DFT results

formula	case	functional	result
gas-phase ligand-exchange TS for Rh(CH3)F5 + Al(CH3)3 → Rh(CH3)2F4 + Al(CH3)2F	quartet path, step 2 of 2	ωB97X-D3(BJ)	Rh-F distance (bond that the reaction breaks) 2.70 Å; Rh-F Mayer bond order (bond that the reaction breaks) 0.12; Al-C distance (bond that the reaction breaks) 4.23 Å; Al-C Mayer bond order (bond that the reaction breaks) 0.00; Rh-C distance (bond that the reaction forms) 2.88 Å; Rh-C Mayer bond order (bond that the reaction forms) 0.23
transition state for the gas-phase protolysis reaction Rh(CH3O)2F4 + CH3OH → Rh(CH3O)3F3 + HF	quartet (S = 3/2) route	ωB97X-D3(BJ)	Rh-F distance (breaking bond) 3.25 Å; Rh-F Mayer bond order (breaking bond) 0.05; H-O distance (breaking bond) 1.66 Å; H-O Mayer bond order (breaking bond) 0.12; Rh-O distance (forming bond) 3.10 Å; Rh-O Mayer bond order (forming bond) 0.05